DFT results

We ran B3LYP-D4/C-PCM on Si-Si oxidation in the Si(SiH3)2(OH)-SiH3 silicon cluster model by Br2(aq) (3 additional explicit water molecules, 1 M etchant, single-step oxidation) (remark: this method missed its lab check) and found that its Gibbs energy rise at 25 °C (between the two points that set ωB97M-V's barrier) is 57.1 kJ/mol.

We ran harmonic transition-state theory on optB88-vdW//rev-vdW-DF2 on the reaction Al(acac)(CH3)* → Al(CH3)* + acac* on Al/Rh-terminated RhAl(110) (acac: acetylacetonate) (remark: the same calculation in rev-vdW-DF2 missed its lab check on barriers) and found that its log10 of the forward rate constant in s⁻¹ (200 °C) is 1.4, its log10 of the forward rate constant in s⁻¹ (300 °C) is 4.0, its log10 of the forward rate constant in s⁻¹ (400 °C) is 5.8 and its log10 of the backward rate constant in s⁻¹ (300 °C, per site at unit coverages) is 10.5.

When the reaction HF(g) → F(surface) + 1/2 H2(g) on initially clean Ru(0001) after adsorption of 1.3 F atoms per nm² (lateral cell area of 0.76 nm²) is calculated with rev-vdW-DF2//r²SCAN+rVV10 (remark: r2SCAN+rVV10 missed its lab check), the mean reaction energy (from zero up to this coverage) is -0.39 eV.

When a Si dangling bond (backed by three Si, a centre of the Pb family) near the interface of SiO2 on Si(111) (1.1 Å into the Si from interface 1) is calculated with TASK (remark: one site in one model; one charge is only metastable; the same calculation in HSE06 failed its lab check), the transition level above valence band of Si (+1/0) is -0.14 eV.

We ran r²SCAN+rVV10+SOC on free-standing 2H-WSe2 monolayer with Au at the W site (remark: its spin or shape changed in this method; such values missed their lab check) and found that its transition level above valence band (+1/0) is 0.10 eV, its transition level below conduction band (+1/0) is 1.31 eV and its transition level relative to the vacuum level (+1/0) is -4.99 eV.

When the sulfur–iodine neutral-atom pair in isolation (lowest electronic state found, relative to the separated-atom limit) is calculated with scalar-relativistic CCSD(T) (remark: not checked against measurements), the interaction energy (0.4 Å apart) is 2834.7 eV, the interaction energy (0.5 Å apart) is 1548.2 eV, the interaction energy (0.6 Å apart) is 923.8 eV, the interaction energy (0.7 Å apart) is 556.4 eV, the interaction energy (0.8 Å apart) is 348.1 eV and the interaction energy (0.9 Å apart) is 228.6 eV.

We ran ωB97M-V//ωB97X-D3(BJ) on gaseous RhCp(N2) (name: (cyclopentadienyl)(dinitrogen)rhodium) (remark: not checked against measurements) and found that its anion vertical detachment energy is 1.30 eV.

We ran rev-vdW-DF2 on the reaction CH3C(CH2)NCCH* → CH3C(CH)NCCH* + H* on Co/Si-terminated CoSi(100) and found that its C-H distance in the transition state (breaking bond) is 1.55 Å, its magnitude of the transition state's imaginary frequency (rigid slab) is 752 cm-1, its net Bader charge on the adsorbate in the transition state is -1.50 e and its zero-point correction to the forward barrier is -0.13 eV.

When the reaction MoO2Br2 → MoO2Br* + Br* on clean Co(0001) (cell footprint 0.84 nm², gas pressure set to 10 Pa) is calculated with transition-state theory on r²SCAN+rVV10 (remark: this method missed its lab check on sticking probabilities; the adsorbed molecule has a nearly broken bond; the product can fall back, so it assumes a further step that takes 1 s), the log10 of the net rate per site in s⁻¹, ignoring competing reactions (150 °C) is 2.8, the log10 of the net rate per site in s⁻¹, ignoring competing reactions (250 °C) is 2.2, the log10 of the net rate per site in s⁻¹, ignoring competing reactions (350 °C) is 1.8 and the log10 of the net rate per site in s⁻¹, ignoring competing reactions (450 °C) is 1.5.

When a Ga interstitial (Ga_i) in monoclinic InGaZnO4 in P2/m (Ga and Zn ordered in rows, charge +3, atom: O with 1 Zn at 1.91 Å, 1 Ga at 2.00 Å and 2 In at 2.20 to 2.26 Å, 1.9 Å from the defect) is calculated with PBEsol ΔSCF on r²SCAN geometries (remark: such values missed their lab check; metastable, as the same atoms form a lower defect), the core-level O 1s binding-energy shift (relative to the same site in the perfect crystal) is 1.17 eV and the core-level O 1s binding-energy shift (relative to the mean over O's sites in the perfect crystal) is 0.93 eV.

When the reaction MoO2Cl2 → MoO2Cl* + Cl* (dissociative adsorption) on bare monoclinic WO3(001) (1.08 nm² cell) is calculated with HSE06-D3(BJ)//r²SCAN+rVV10 (remark: not checked against measurements), the adsorption energy before reaction (negative if bound) is -1.03 eV and the reaction energy (from the separated reactants to the product) is -0.56 eV.

When the reaction Si3H8 → SiH(SiH3)2* + H* (opening one of the surface's Si-Si bonds) on H-capped silicon (100)-(2×1) surface, one H on each atom of the dimers (lateral cell area: 1.18 nm²) is calculated with HSE06-D3(BJ)//r²SCAN+rVV10 (remark: r2SCAN+rVV10 missed its lab check on barriers), the activation barrier (from the adsorbed state) is 2.28 eV and the transition-state energy (relative to the separated reactants) is 1.62 eV.

When polar orthorhombic (Pca21) HfO2 with Al on 12.5% of the cation sites, Ce on 6.25% of the cation sites and compensating vacancies on 3.12% of the O sites (stress-free, one quasi-random Hf26Al4Ce2O62 cell, uniform polarization reversal through the tetragonal structure) is calculated with HSE06 on r²SCAN+rVV10 geometries (remark: not checked against measurements; the tetragonal structure is distorted; the reversed state isn't stable), the barrier to reach the tetragonal phase is 12.8 meV per formula unit.

When the gallium–selenium neutral-atom pair in isolation (lowest-energy state found, classical scattering from the repulsive branch, as a function of c.m. collision energy) is calculated with scalar-relativistic r²SCAN (remark: not checked against measurements), the momentum-transfer cross section (at 100 eV) is 3.78 Å², the momentum-transfer cross section (at 300 eV) is 2.38 Å², the momentum-transfer cross section (at 1000 eV) is 1.35 Å² and the momentum-transfer cross section (at 3000 eV) is 0.694 Å².

We ran PBEsol (partly with r²SCAN force constants) + T-matrix and Boltzmann transport on the Mg interstitial (Mg_i) in zinc-blende InP in F-43m (+2 charge state, 1 × 10²⁰ defects per cm³, excluding phonon scattering by free carriers) (remark: the same calculation in r2SCAN missed its lab check on dopants that give free carriers; the defect's scattering is probably a little low) and found that its lattice thermal conductivity at 200 K is 37.6 W/(m K), its lattice thermal conductivity at 400 K is 19.8 W/(m K) and its lattice thermal conductivity at 600 K is 13.0 W/(m K).

We ran ωB97M-V//ωB97X-D3(BJ) on loss of CO⁺ from gaseous MoH(CO)5⁺ to leave neutral MoH(CO)4 (remark: not checked against measurements) and found that its dissociation energy at 0 K is 8.49 eV.

When the reaction Si-O + NH3 → Si-NH2 + H-O of one molecule with one Si-O bond in amorphous SiO2 of ordinary density, built by bond switching (at one 1.61 Å bond picked as typical, with the attacked Si bonded to 4 O, and the leaving O to 2 Si at an angle of 146° to the bond) is calculated with r²SCAN on r²SCAN+rVV10 geometries (remark: barely checked against measurements; the glass is a bond-switching model; other bonds change too; probably about 0.2 eV too low, to judge by coupled cluster on molecules; includes the molecule's move from another atom, where it may react more easily), the activation barrier (from the molecule's lowest state beside the bond) is 1.94 eV.

When a C atom (bonded to H and 2 C, and to Ta of the surface; C-C 1.44 to 1.52 Å, C-surface Ta 2.37 Å; one of 4 alike) of intact adsorbed aniline on clean c-TaN(100) with a distorted structure (surface concentration Γ = 0.65 nm⁻²) is calculated with PBEsol ΔSCF on r²SCAN+rVV10 geometries (remark: not checked against measurements; the thin slab distorts; the surface is metastable, as it has a lower form; the slab is probably too thin, so it may be 0.4 eV off), the core-level C 1s binding-energy shift (relative to C bonded to H and 2 C in gaseous aniline, 1.39 and 1.40 Å from its heavy neighbours, after adding the adsorbate-free surface's work function) is -2.03 eV.

When the reaction N-H* + Hf(NO3)4 → N-Hf(NO3)3* + HNO3 on β-Si3N4(0001) surface with OH and NH densities of 6.0 and 6.0 nm⁻², respectively (lateral cell area: 1.50 nm²) is calculated with ωB97M-V//r²SCAN+rVV10 (remark: not checked against measurements; other bonds change too; the slab has a lower form), the reaction energy (from the separated reactants to the adsorbed products) is -0.17 eV, the reaction energy (from the separated reactants to the separated products) is 0.46 eV and the desorption energy of the gaseous product is 0.63 eV.

We ran PBEsol on HSE06 geometries on the model's 12 In atoms bonded to six O in the amorphous In3GaZn2O8 in a stack of amorphous In3GaZn2O8 capped with amorphous HfO2 (remark: atoms' shifts narrowly missed their lab check; one small model of the interface) and found that its mean initial-state In 3d binding-energy shift (relative to the mean line inside the amorphous In3GaZn2O8) is -0.09 eV, its lowest initial-state In 3d binding-energy shift (relative to the mean line inside the amorphous In3GaZn2O8) is -0.39 eV and its highest initial-state In 3d binding-energy shift (relative to the mean line inside the amorphous In3GaZn2O8) is 0.28 eV.

When tetragonal LaOs2Si2 in I4/mmm ((111) surface orientation, in-plane transport direction orthogonal to [1-10], no grain boundaries, purely diffuse surface scattering) is calculated with r²SCAN + a Boltzmann size-effect model (remark: not checked against measurements; its bulk resistivity comes from a calculation that missed its lab check), the thin-film resistivity at 295 K (5 nm thick) is 19.9 μΩ cm, the thin-film resistivity at 295 K (10 nm thick) is 16.4 μΩ cm and the thin-film resistivity at 295 K (20 nm thick) is 14.5 μΩ cm.

When As substituting for Si at the coincidence interface of Si-terminated CoSi2(111) with Ta-terminated WC-type TaN(0001) (one solute atom per 0.86 nm², matched at 7:12 surface cells, rotated by 10.9°, TaN strained by -2.2% and -2.2%) is calculated with r2SCAN (remark: this method missed its lab check; an idealized interface, with no sites tried inside the TaN; the conductor would break within itself first), the Rice-Wang change in the work of separation per solute atom (negative if embrittling) (solute on the CoSi2 fracture surface) is -1.06 eV and the change in the work of separation per area (solute on the CoSi2 fracture surface) is -0.20 J/m².

We ran collision-limit rate theory on CCSD(T)//ωB97X-D3(BJ) on the ligand-exchange pathway from NbI5 + BH3 to NbHI4 + BH2I in the gas phase (remark: not checked against measurements; no saddle was found, and the real rate may be far lower; one step's saddle wasn't found in DFT) and found that its log10 of an upper bound on the rate constant in cm³ molecule⁻¹ s⁻¹ (100 °C, high-pressure limit) is -9.9, its log10 of an upper bound on the rate constant in cm³ molecule⁻¹ s⁻¹ (200 °C, high-pressure limit) is -9.6, its log10 of an upper bound on the rate constant in cm³ molecule⁻¹ s⁻¹ (300 °C, high-pressure limit) is -9.4 and its log10 of an upper bound on the rate constant in cm³ molecule⁻¹ s⁻¹ (400 °C, high-pressure limit) is -9.3.

We ran HSE06 on the H–H complex (H_i–H_i) in tungstenite (WS2) in P63/mmc (2H polytype, at the measured lattice, charge 0, C2h symmetry, local vibrational mode: the highest of 5, mainly a stretch of H-H) and found that its harmonic wavenumber is 4198 cm-1.

We ran r²SCAN+SOC + Boltzmann transport with a constant relaxation time on rock-salt YBi (structure optimized with r2SCAN) (remark: the same calculation in r2SCAN missed its lab check on Hall coefficients for a constant mean free path; without dispersion, so weakly bound layers or chains may lie too far apart; the mean Hall coefficient's sign depends on the scattering that is assumed) and found that its ordinary weak-field Hall coefficient at 295 K (negative if electron-like) is 4.36 ×10⁻¹⁰ m³/C.

When a (130) twinning interface in monoclinic HfO2 is calculated with r2SCAN (remark: from thin grains and few k-points, so it can be tenths of an eV off; a lower structure may exist), the highest occupied level relative to the bulk valence band maximum is 0.18 eV and the lowest empty level relative to the bulk conduction band minimum is 0.04 eV.

We ran PBEsol on hexagonal MgNi6Si6 in P6/mmm (structure optimized with r2SCAN) and found that its mean Fermi velocity is 4.74 ×10⁵ m/s.

When an isolated pair of neutral Li and Ni atoms (lowest electronic state found, positive if the Ni end is positive) is calculated with scalar-relativistic r²SCAN, the dipole moment (0.07 Å apart) is -0.56 D, the dipole moment (0.1 Å apart) is -0.73 D, the dipole moment (0.125 Å apart) is -0.77 D, the dipole moment (0.15 Å apart) is -0.79 D, the dipole moment (0.2 Å apart) is -0.86 D and the dipole moment (0.25 Å apart) is -0.99 D.

When wurtzite-structure ZnO with 25% of its cation sites occupied by Cd ((0001) film, -1% epitaxial strain, one Zn36Cd12O48 SQS supercell) is calculated with r²SCAN+rVV10 (remark: not checked against measurements), the electromechanical coupling kt² is 8.5 %.

We ran LAK on r²SCAN geometries on an O atom (bonded to 1 In, 2 Ga and 1 Zn; to 1 In and 2 Ga without the defect; 3.71 Å from the defect) at interstitial H (charge -1; as a hydroxyl; nearest metals In at 2.5 Å, In at 2.7 Å, Ga at 2.8 Å, In at 2.8 Å and In at 2.9 Å) in amorphous In-Ga-Zn oxide (In:Ga:Zn = 2:2:1) (remark: such values missed their lab check; a learned potential made the glass; metals trap two of the electrons, and in HSE06 such forms are almost never as stable as charge +1) and found that its quadrupole coupling C_Q of ¹⁷O is -2.42 MHz.

We ran r2SCAN on H_i defect in amorphous In-Ga-Zn oxide, cation ratio In:Ga:Zn = 5:1:3 (q = -1, H–Zn = 1.70 Å, H–In = 1.89 Å, nearest O at 2.48 Å from H) (remark: a learned potential made the glass; this method's wavenumbers just missed their lab check) and found that its highest harmonic wavenumber of H is 1432 cm-1 and its Bader charge of H is -0.44 e.

When aqueous-phase scission of the silicon–nitrogen bond in Si(NH2)3-N(CH3)SiH3 (a molecular model for SiCN) by H3PO4 (3 additional explicit water molecules, 1 M etchant, associative mechanism) is calculated with ωB97M-V/SMD//B3LYP-D4 (remark: this method missed its lab check; probably overstates the barrier, as another protonated group would leave first; ωB97M-V's Si-N barriers are far below those from measured etch rates), the gas-phase electronic part of the Gibbs energy barrier at 25 °C is 120.1 kJ/mol, the continuum solvation part of the Gibbs energy barrier at 25 °C is -60.4 kJ/mol, the zero-point part of the Gibbs energy barrier at 25 °C is -13.7 kJ/mol, the thermal enthalpy part of the Gibbs energy barrier at 25 °C is -3.3 kJ/mol and the entropic (-TΔS) part of the Gibbs energy barrier at 25 °C is 7.5 kJ/mol.